Computed values

BLYP run on YRhH6 (R-3m) finished: calculated min. direct gap = 2.027 eV
DFT-PBEsol run on Au2Cu3 (C2/m) finished: N(E) within ~0.2 eV of E_F = 0.294 states/eV per atom, ΔE relative to R-3m = -75.95 meV/atom
SOGGA11 run on chalcopyrite CuBSe2 (I-42d), -4.5% biaxial strain in the (001) plane finished: median ħω of optical transitions = 4.353 eV, ΔE vs. the undeformed cell = 30.24 meV/atom, average of the two in-plane principal stresses (tension taken as positive) = -6.716 GPa
DFT-PBEsol run on CaLa2CoO6 (R-3) finished: bulk elastic modulus = 140 GPa
DFT-PBEsol run on Cd2Hg2SeTe3 (P3m1) finished: c44 = 11.31 GPa, Poisson's ratio from the Hill-averaged bulk and shear moduli = 0.361, polycrystalline P-wave velocity = 2.977 km s⁻¹, polycrystalline transverse sound velocity = 1.387 km s⁻¹, Θ_D (elastic) = 145.0 K
hybrid DFT (HSE06) run on BaSr2Co3O6 (C2) finished: mass density = 5.127 g cm⁻³, average nearest-neighbor distance ⟨d_NN⟩ = 2.083 Å, a = 10.01 Å, b-axis lattice constant = 5.715 Å, c = 6.632 Å, angle between the a and c axes of the conventional cell = 90.92 degrees
DFT-PBEsol run on Sc2In3BN6 (P3m1) finished: minimum optical phonon frequency ω_min at the Γ point (imaginary modes negative) = -604.7 cm^-1
SevenNet-l3i5 (machine-learned potential) run on Sc2SiS (R-3m) (remark: without LO-TO splitting) finished: highest Γ-point phonon frequency = 336 cm^-1
SevenNet-l3i5 (machine-learned potential) run on Ca2Sn4BiSb3 (Pm), at 4 GPa finished: average volume per atom = 27 Å3/atom
PET-OMat-S (machine-learned potential) run on CaScSb2 (I4/mmm), +1.2% biaxial strain in the (001) plane finished: average volume per atom = 29 Å3/atom
r²SCAN+D4 run on xenon (Im-3m), at 1.5 GPa finished: onset of the high-absorption region (α ≥ 10/μm) = 7.855 eV, power reflection coefficient at 589 nm = 5.901 %, index of refraction at 589 nm = 1.642, extinction coefficient κ (λ = 589 nm) = 0.000, index of refraction at 193 nm = 1.925, extinction coefficient κ (λ = 193 nm) = 0.000 [measured: Xe (solid, Fm-3m) at ambient pressure: refractive index = 1.49 (at 488 nm, 60 K)]
mTASK run on GaAl4N5 (I4/m), -3% uniaxial strain along [100] finished: directional harmonic mean hole mass ⟨1/m_h*⟩⁻¹ = 0.561 m0